First-principles data

We ran r2SCAN on O-deficient site (V_O) with added F close to the a-Al2O3/a-SiO2 interface (2.1 angstroms inside the Al2O3 (amorphous) from interface 1) (remark: one site in one model; includes a wider rearrangement of the stack; not checked against measurements) and found that its F binding energy with EF at the conduction band edge of a-Al2O3 (free-atom reference, positive = bound) is 6.80 eV.
When an N dangling bond (backed by three Al) with added F near the interface of Al2O3 on Al0.25Ga0.75N(0001) (1.3 Å into the Al0.25Ga0.75N from interface 2, the N face, (000-1), of Al0.25Ga0.75N against Al2O3) is calculated with HSE06 (remark: one site in one model; the site was built around H, so may be tight; a lower structure may be missing; the passivant doesn't stay bonded at the defect; the defect moves or rebonds away from this site; not checked against measurements), the F binding energy at fixed charge state q = -1 (free-atom reference, positive = bound) is 2.35 eV, the binding energy relative to an isolated F atom with the Fermi level at midgap of Al0.25Ga0.75N (positive = bound) is 2.35 eV and the fluorine binding energy referenced to the isolated atom in the n-type limit (Fermi energy at the CBM of Al0.25Ga0.75N, positive if favorable) is 4.09 eV.
When an O vacancy with extra F near the Si(001)/SiO2 interface, model 3 (1.8 angstroms inside the SiO2 (amorphous) from interface 1) is calculated with HISS (remark: one site in one model; not checked against measurements), the energy required to remove F as a free atom with EF at the top of the Si valence band is 5.38 eV and the binding energy Eb with respect to a free F atom (EF at Si mid-gap, Eb > 0 if bound) is 4.68 eV.
We ran HISS on a P-site vacancy with F added, near the interface of Al2O3 on InP(001) terminated by In (distance into InP from interface 1: 2.0 Å (upper cation-terminated (001) face of InP, Al2O3 overlayer)) (remark: one site in one model; not checked against measurements) and found that its F binding energy at fixed charge state q = +2 (free-atom reference, positive = bound) is 5.65 eV and its Eb vs. free F atom (EF = EV of InP, positive when bound) is 4.92 eV.